| formula | space group | case | theory | remark | result |
|---|---|---|---|---|---|
| wurtzite-structure GaN containing 37.5 at.% magnesium and 12.5 at.% tungsten relative to total cations | - | zero pressure, one Ga24Mg18W6N48 SQS | r2SCAN+rVV10 | the same calculation in HSE06 missed its lab check | calculated band gap (counting any defect levels) 0.29 eV |
| tetragonal Ta | P4_2/mnm | Zn interstitial | PBEsol on r2SCAN geometries | not checked against measurements | E_sol(Zn) vs. bulk Zn 2.81 eV |